Simulation summary

| Crystal | Symmetry | Method | Remark | Second-harmonic coefficient (d33) [pm/V] | Second-harmonic coefficient (d32) [pm/V] | Second-harmonic coefficient (d31) [pm/V] |
|---|---|---|---|---|---|---|
| ZnBeS2 | Pmc21 | DFT-r2SCAN | signs depend on the cell's orientation | 7.69 | -3.20 | -2.04 |